At the r2SCAN meta-GGA level, Zr3MnSi2 (Pnma) shows a resistivity × MFP, worst axis of 36.1 ×10⁻¹⁶ Ω m².

At the r2SCAN with spin–orbit coupling level, Sc2Co3Ru (R-3m) shows a magnetic anisotropy constant K of -1.28 MJ/m³, a MAE of -0.17 meV per magnetic atom and a magnetic polarization J (spin only) of 0.60 T.